{"compound": "substitutional Ge at the Ga dangling-bond site (three N neighbours) near the interface between SiO2 and the polar faces of Al0.25Ga0.75N", "system": "in the Al0.25Ga0.75N layer, 0.6 Å from its metal-polar (0001) boundary with SiO2 (interface 1)", "method": "HSE06", "remark": "one site in one model; this method missed its lab check", "isotropic Ga-69 hyperfine coupling constant of the atom with the largest spin density, charge state -1 [MHz]": 3995.4}